Calculated properties

- orthorhombic Mg<sub>3</sub>Cu<sub>5</sub> in C222: PBEsol formation energy -0.01 eV/atom
- zinc-blende GaP, neutral phosphorus-site vacancy (V<sub>P</sub>), supercell of 32 atoms: HSE06 (remark: doubtful) net spin moment of the cell 0.500 μB, largest spin moment on one atom 0.026 μB
- FeB-type LaSi in Pnma, As substituting for Si, 1 in 16: PBEsol lattice constant a 8.344 Å, lattice constant b 3.976 Å, lattice constant c 5.982 Å, mean distance from the doped site to its 2 nearest neighbours 2.694 Å, change in volume per atom 0.198 %
- Cu3Al4 in C2/m, (100) surface, 13.0 Å film: PBE work function 4.29 eV